{"compound": "Σ51 (117)[1-10] symmetric tilt grain boundary in fcc Cu", "system": "tensile test normal to the boundary, 0 K, zero in-plane strain, 48-site bicrystal, min. width 2.5 Å, GB separation 12 Å, 450 eV cutoff, strain defined on the clean bicrystal length", "method": "r2SCAN", "distance between the Cu-Cu neighbours that the load stretches most (at the highest stress) [Å]": 3.90, "radius of the largest void, to the nearest nucleus (at the highest stress) [Å]": 2.2, "largest lateral slip between neighbouring atoms (at the highest stress) [Å]": 0.9}